PBEsol on r2SCAN geometries predicts that W solute in HfN (Fm-3m) (chemical potentials bounded by the elemental phases or spontaneous vacancy formation, competing compounds not considered) (remark: the same calculation in r2SCAN missed its lab check) has an equilibrium activation energy of diffusion by Hf vacancies, from its most stable site (Hf-rich) of 6.19 eV and an equilibrium activation energy of diffusion by Hf vacancies, from its most stable site (N-rich) of 4.30 eV.

ωB97X-D3(BJ) (ωB97X-V for some structures) gives the gas-phase ligand exchange MoCl5 + SiH2Cl2 → MoHCl4 + SiHCl3 an activation entropy at 298 K and 1 bar (from separated reactants, doublet path) of -181.1 J/(mol K) and a zero-point contribution to the activation enthalpy (from separated reactants, doublet path) of 2.8 kJ/mol.

LDA on r2SCAN+rVV10 geometries predicts that a vacuum-separated Hf0.5Zr0.5O2 (001) slab containing 6 cation planes and constructed from the non-centrosymmetric orthorhombic structure (space group Pca2_1) (alternating hafnium and zirconium planes, polar direction c, 1 by 2 cell of area 53 Å² in which the positive face gains 2 OH⁻ and the negative face gains 2 H⁺) (remark: not checked against measurements; sensitive to the arrangement of H) has a vacuum level at the polarization's positive face minus that at its negative face of 0.94 eV.

ωB97X-D3(BJ) gives the gas-phase reaction Hf(CH3)2Cp2 + HOSiH2OSiH2OH → Hf(OSiH2OSiH2OH)(CH3)Cp2 + CH4 (second reactant: a molecular model of a pair of neighbouring silanols; surface modeled: silica) a H-C Mayer bond order (new bond in the second product) of 1.00.

PBE0-D3(BJ) gives the gas-phase reaction GeMe(OMe)3 → GeMe(OMe)2 + OMe a Ge-O distance to the leaving ligand in the reactant of 1.771 Å, a total Wiberg-Mayer bond order to the leaving ligand of 0.75, a relaxed force constant of the bond that breaks of 373 N/m, a Bader charge on the leaving ligand in the reactant of -0.65 e and an electronic dissociation energy to unrelaxed fragments of 391 kJ/mol.

harmonic transition-state theory on optB88-vdW//rev-vdW-DF2 gives RuO4* → RuO3* + O* on Ru(10-15) (remark: the same calculation in rev-vdW-DF2 missed its lab check on barriers; it probably has a faster way to split) a log10 of the forward rate constant in s⁻¹ (200 °C) of 11.9, a log10 of the forward rate constant in s⁻¹ (300 °C) of 12.1, a log10 of the forward rate constant in s⁻¹ (400 °C) of 12.2, a log10 of the backward rate constant in s⁻¹ (300 °C, per site at unit coverages) of 3.8 and a log10 of the reaction probability per collision from the gas (300 °C) of 0.0.

HSE06//r2SCAN+rVV10 gives GaN(0001) with 75% of the surface Ga atoms terminated by OH and 25% by H2O, after replacement of 8.6 OH/nm² with F (simulation cell with a 1.05 nm² cross-section parallel to the surface) (remark: the polar slab has an unscreened field; the starting surface has a lower form) a shift of the vacuum level from the unmodified surface (against the potential deep in the slab) of 1.78 eV.

CCSD(T)//PBE0-D3(BJ) predicts that the gas-phase reaction TaMe5 → TaMe4 + Me has a bond dissociation enthalpy at 298 K of 238.0 kJ/mol.

HSE gives a Si vacancy with added H near the interface of SiO2 on the polar faces of 4H-SiC (depth 3.2 Å in the 4H-SiC, SiO2 on Si-face (0001), interface 1) (remark: one site in one model) a net spin moment (charge state -2) of 1 μB, a length of the H atom's shortest bond, to C (charge state -2) of 1.101 Å, an intrinsic atomic orbital (IAO) charge of the H atom (charge state -2) of 0.23 e and a largest Hirshfeld spin of one atom, on C (charge state -2) of 0.53 μB.

r2SCAN+rVV10 gives polar orthorhombic ZrO2 with Ge substituting for 6.25% of the cations (ε = +1% (biaxial), (111) film, Zr30Ge2O64 SQS supercell, uniform P reversal along the tetragonal-mediated path) a mean travel of the anions relative to the cations of 0.445 Å and an effective charge of an anion over its travel of -1.94 e.

ωB97M-V/SMD//B3LYP-D4 with 12 explicit outer waters gives [In(NH3)2(H2O)4]³⁺(aq) + NH3(aq) ⇌ [In(NH3)3(H2O)3]³⁺(aq) + H2O (remark: this method missed its lab check; the method's mean absolute error on like measurements is 1.8 log units) a log10 of the binding constant at 25 °C of 4.1 and a standard Gibbs energy of reaction at 25 °C of -23.3 kJ/mol.

r2SCAN+rVV10 predicts that GaN (wurtzite), Mg content 8.33% and Si content 8.33% of cation sites ((0001) film, -2% biaxial strain, one Ga40Mg4Si4N48 SQS) has an effective coordination number of N of 3.8 and a mean bond length of N of 1.906 Å.

r²SCAN gives interstitial F in 4H-SiC (P63mc) (4H polytype, charge +1) (remark: such values missed their lab check; the frozen core may make Si's shifts 10 to 20% too large) an initial-state Si 2p binding-energy shift from the perfect crystal (one atom 3.2 Å from the defect's centre) of 0.45 eV.

rev-vdW-DF2//r2SCAN+rVV10 gives the reaction Cl* + H* → HCl(g) (recombinative desorption) at neighbouring atoms of two dimers in one row (Ge-Cl and Ge-H) on H-terminated Si0.5Ge0.5(001)-(2×1) apart from the reaction site, pseudomorphically strained to Si (−2.0%) (cell cross-section 2.36 nm² parallel to the surface) (remark: not checked against measurements; a state with two lone dangling bonds may have a lower, spin-polarized form; one random arrangement of the alloy) a reaction energy (to the separated products) of 2.27 eV, a reaction energy (to the adsorbed products, before desorption) of 1.99 eV and a desorption energy of the gaseous product of 0.29 eV.

optB88-vdW//rev-vdW-DF2 gives the decomposition of the NO adsorbate to N and O adatoms on mixed Al/Rh-terminated RhAl(110) (remark: not checked against measurements) a reaction energy (each species adsorbed separately) of -2.43 eV.

ωB97M-V//ωB97X-D3(BJ) gives the gas-phase H-loss channel [CH2OH]⁺ → [HCHO]⁺ + H (parent molecule: hydroxymethyl radical) (remark: not checked against measurements) a dissociation energy at 0 K of 4.52 eV.